Formula, Symmetry, System, Method, Remark, Result
rearranged form of amorphous Si3N4 with F and NH, -, "one impact of a neutral 5 eV H atom, incident along the normal, aimed at a point 0.1 Å from the highest Si atom, on a line that passes 0.69 Å from F 0.6 Å above the top and 0.10 Å from Si 0.8 Å below the top, slab at 0 K, depths below the host's highest atom, negative above it", r2SCAN molecular dynamics, "the total energy wasn't well conserved; one trajectory, not a mean; a learned potential made the glass", gain in potential energy (at 14.6 fs) 0.72 eV; gain in potential energy (at 16.9 fs) 0.63 eV; gain in potential energy (at 24.1 fs) 3.85 eV; gain in potential energy (at 26.4 fs) 2.09 eV; gain in potential energy (at 36.7 fs) 0.73 eV; gain in potential energy (at 44.1 fs) 0.83 eV
aqueous-phase scission of the indium–oxygen bond in In(OH)2(H2O)-OIn(OH)2(H2O) (a molecular model for In2O3) by HCl, -, "via initial addition of the incoming ligand to the metal, 1 M etchant as a preformed complex, 3 added explicit waters", B3LYP-D4/C-PCM, "this method missed its lab check; the metal has fewer neighbors than in many solids, so may react far more easily than its film; the metal may hold too few waters; ωB97M-V's barriers on metals are below measured ones; forms with a further bridge, which can be much lower, were left out", Gibbs energy rise at 25 °C (between the two points that set ωB97M-V's barrier) 27.9 kJ/mol
"shorted HfO2-based FeCAP (Pca21 phase, (001) orientation) with MoSi2(001) electrodes terminated by silicon", -, "8 cation planes thick, tetragonal MoSi2 strained to fit the film, abrupt single-domain model, polarization counted from cubic fluorite, polarized from bottom to top, with one O moved from the film's outermost layer into the electrode at the bottom interface, one per 52 Å², neutral cell", PBEsol on r2SCAN+rVV10 geometries, the same calculation in r2SCAN+rVV10 missed its lab check, energy to move that O into the electrode 3.54 eV
rhombohedral LaAlO3, R-3c, N on O's site, r2SCAN meta-GGA, the spin is unsure, "unpaired electrons (charge +3) 0.0; unpaired electrons (charge +1) 2; unpaired electrons (charge 0) 1; unpaired electrons (charge -1) 0.0; local moment on the N atom (charge +1, in its PAW sphere) 0.96 μB; local moment on the N atom (charge 0, in its PAW sphere) 0.50 μB"
a shorted capacitor of wurtzite ZnO (0001) between Ta(110) electrodes, -, "8 cation planes thick, bcc Ta strained to fit the film, single domain", r2SCAN+rVV10, "not checked against measurements; an electrode reconstructed; an interface reacted; a band edge is near the Fermi level in r2SCAN+rVV10, so carriers may spill into the film", out-of-plane electric field in the film (negative if it opposes the polarization) 3.5 MV/cm
Y3Al5O12 garnet, -, "substitutional vanadium impurity at the Al site, Wyckoff 16a site with 6 O neighbours, mean distance 1.92 Å, chemical potentials set to the elemental phases", rev-vdW-DF2 with HSE06 band edges, not checked against measurements, formation energy with Fermi level in mid gap 2.01 eV; most stable charge with Fermi level in mid gap 1 e
Cs adatom on free-standing O-doped 1H-MoSe2 monolayer (one upper-face Se replaced by O), -, -, RPBE on r2SCAN+rVV10 geometries, not checked against measurements, barrier to pass through the sheet from where it lands (from above) 10.40 eV; barrier to pass through the sheet from where it lands (from below) 9.98 eV
"indium zinc oxide (amorphous, 1 In per 2 Zn)", -, "O atom (bonded to 1 In and 3 Zn; to 1 In and 4 Zn without the defect; 3.58 Å from the defect) at an O vacancy (charge +2; the missing O was bonded to 4 Zn; nearest metals Zn at 2.0 Å, Zn at 2.4 Å, Zn at 2.8 Å, Zn at 2.8 Å and Zn at 3.1 Å)", r2SCAN meta-GGA, "not checked against measurements; a learned potential made the glass; includes a lasting rearrangement of the glass; without the cell's charged background, about 0.2 eV higher per unit of positive charge; with the core hole its sign may differ", initial-state O 1s binding-energy shift (relative to its element's mean in the defect-free film) -0.17 eV; initial-state O 1s binding-energy shift (relative to the same atom without the defect) -0.30 eV
4H-SiC, -, "substitutional Sc impurity at the Si site adjacent to interstitial F, global-minimum configuration found for each charge state", r2SCAN meta-GGA, not checked against measurements, "relaxation volume (charge -2, Fermi level at the valence band top) 18.0 Å³; relaxation volume (charge -2, Fermi level at the conduction band bottom) 17.3 Å³; slope of the formation energy with tensile biaxial strain in the (001) plane (charge -2, Fermi level at the valence band top) -477 meV/%; slope of the formation energy with tensile strain under uniaxial stress along [100] (charge -2, Fermi level at the valence band top, minimum over orientations) -236 meV/%; slope of the formation energy with tensile strain under uniaxial stress along [100] (charge -2, Fermi level at the valence band top, maximum over orientations) -168 meV/%"
the reaction H2O* → OH* + H* on Si-terminated IrSi(011) (axes b < a < c) precovered with 15.3 Si per nm², -, 1.57 nm² cell, RPBE//rev-vdW-DF2, the layer is metastable, "energy of the transition state relative to the gas-phase reactant 0.11 eV; energy of the transition state less that on the clean surface, both relative to the gas 0.16 eV"
a-In–Ga–Zn–O with cation ratio In:Ga:Zn = 1:4:1, -, "Ga atom (bonded to 4 O; 2.64 Å from the defect) at interstitial H (charge -1; as H on metal; nearest metals Ga at 1.7 Å, Ga at 1.8 Å, Ga at 2.6 Å, Zn at 2.7 Å and In at 3.1 Å)", r2SCAN meta-GGA, such values missed their lab check; a learned potential made the glass; usually not the lowest form at this charge, quadrupole coupling C_Q of ⁷¹Ga 11.8 MHz; field-gradient asymmetry η 0.84
Ni2Al3, P-3m1, "Sb diffusion via vacancies, on the Al sublattice, in a pair with one Al vacancy", RPBE on r2SCAN geometries, the same calculation in r2SCAN missed its lab check; an upper bound, activation energy of diffusion at a fixed vacancy concentration 0.57 eV
HfC, Fm-3m, "F bound to the Hf vacancy, F at Hf vacancy, 5 Hf and 1 C neighbours, host C displaced off lattice sites, vacancy formation included, F2 gas and elemental Hf references", r2SCAN+rVV10 on rescaled r2SCAN geometries, not checked against measurements, solution energy (without zero-point energy) 3.85 eV; solution energy (with zero-point energy from r2SCAN) 3.86 eV
"InGaZnO4 (amorphous, quench rate = 3 K/ps)", -, "In atom (bonded to 5 O; to 6 O without the defect; 2.40 Å from the defect) at an O vacancy (charge +2; the missing O was bonded to 2 In, 1 Ga and 1 Zn; nearest metals Zn at 2.3 Å, Ga at 2.3 Å, In at 2.4 Å, In at 2.4 Å and Zn at 3.7 Å)", r2SCAN meta-GGA, "such values missed their lab check, which had only other elements; a learned potential made the glass", quadrupole coupling C_Q of ¹¹⁵In -170 MHz; field-gradient asymmetry η 0.55
polar orthorhombic HfO2, Pca21, "substitutional Y impurity at the Hf site adjacent to interstitial H, global-minimum configuration found for each charge state", HSE06 hybrid DFT, not checked against measurements, relaxation volume (charge 0) 7.9 Å³; slope of the formation energy with tensile biaxial strain in the (001) plane (charge 0) -141 meV/%; slope of the formation energy with tensile strain under uniaxial stress along [100] (charge 0) -39 meV/%
a-In–Ga–Zn–O with cation ratio In:Ga:Zn = 1:3:6, -, "O atom (bonded to 1 Ga and 2 Zn at 1.85 to 1.97 Å) (the higher in coupling of 2 such), quenched, defect-free, sample ID 6", r2SCAN with semicore states, such values missed their lab check; a learned potential made the glass, quadrupole coupling C_Q of ¹⁷O 4.36 MHz
a shorted capacitor of tetragonal (P4mm) PbZr0.5Ti0.5O3 (001) between TiN(001) electrodes, -, "17 cation planes thick, ending in PbO, ordered alloy, rock-salt TiN strained to fit the film, abrupt single-domain model", r2SCAN+rVV10, not checked against measurements; the electrode is strained by up to 5.5%, out-of-plane strain in the film's middle (relative to the bulk at the same in-plane lattice) 0.5 %
gaseous Pt(CO)2(py), -, name: dicarbonyl(pyridine)platinum, binary-encounter-Bethe (BEB) theory on Hartree-Fock orbitals with an ωB97M-V threshold, not checked against measurements, "electron-impact ionization rate coefficient (Maxwellian electrons, kT = 2 eV) 1e-15 m³/s; electron-impact ionization rate coefficient (Maxwellian electrons, kT = 3 eV) 6.4e-15 m³/s; electron-impact ionization rate coefficient (Maxwellian electrons, kT = 5 eV) 3.4e-14 m³/s; electron-impact ionization rate coefficient (Maxwellian electrons, kT = 10 eV) 1.6e-13 m³/s"
the gas-phase ligand exchange Hf(N(CH3)2)3Cp + AlH3 → HfH(N(CH3)2)2Cp + AlH2(N(CH3)2), -, -, ωB97X-D3(BJ), -, Hf-N distance (reacting bond in the first reactant) 2.05 Å; Hf-N Mayer bond order (reacting bond in the first reactant) 1.04; Hirshfeld charge on the Hf in the first reactant 0.63 e; Al-H distance (reacting bond in the second reactant) 1.59 Å; Al-H Mayer bond order (reacting bond in the second reactant) 0.95; Hirshfeld charge on the Al in the second reactant 0.49 e
bare monoclinic WO3(001), -, "etch step *OH + *OH → *O + H2O(g) (H2O forming from OH and a neighbouring OH; once the site has reacted with 2 HCl), 1.08 nm² cell", rev-vdW-DF2//r2SCAN+rVV10, not checked against measurements; the initial surface may have a lower form, reaction energy (to the separated products) 1.18 eV
"RuCp2 adsorbed on GaN(10-10), with one OH on each top Ga and one H on each top N", -, associative (non-dissociative) adsorption at 1.01 nm⁻², rev-vdW-DF2//r2SCAN+rVV10, not checked against measurements, adsorption energy (negative if bound) -0.47 eV
the gas-phase ligand exchange Ni(acac)2 + AlH(CH3)2 → NiH(acac) + Al(acac)(CH3)2, -, acac: acetylacetonate, transition-state theory with Eckart tunneling on ωB97M-V//ωB97X-D3(BJ), "not checked against measurements; in ωB97M-V at 300 °C it's limited by collisions, so only an upper bound; a ground state's spin is unsure; overstated, as the saddle lies below the reactants; a second search found a slower path, over a saddle", "log10 of the rate constant in cm³ molecule⁻¹ s⁻¹ (100 °C, high-pressure limit) -9.5; log10 of the rate constant in cm³ molecule⁻¹ s⁻¹ (200 °C, high-pressure limit) -9.4; log10 of the rate constant in cm³ molecule⁻¹ s⁻¹ (300 °C, high-pressure limit) -9.4; log10 of the rate constant in cm³ molecule⁻¹ s⁻¹ (400 °C, high-pressure limit) -9.4"
the reaction Rh(MeCp)(chd)* → Rh(chd)* + (MeCp)* on Rh(211) precovered with 11.2 H per nm², -, "1.78 nm² cell, chd: 1,3-cyclohexadiene", rev-vdW-DF2, this method missed its lab check on clean surfaces' barriers, energy of the transition state relative to the gas-phase reactant -2.13 eV
periclase (MgO), -, "substitutional Pd impurity at the Mg site, N↑ − N↓ equivalent to 1 μB at q = -1 and 0 μB at q = -2", HISS, such values missed their lab check, "relaxation energy (charge -1, from the geometry of charge -2) 1.50 eV; Huang Rhys factor (charge -1, from the geometry of charge -2) 33; effective phonon energy (charge -1, along the -1/-2 configuration coordinate) 38 meV; relaxation energy (charge -2, from the geometry of charge -1) 1.44 eV; Huang Rhys factor (charge -2, from the geometry of charge -1) 33; effective phonon energy (charge -2, along the -1/-2 configuration coordinate) 36 meV"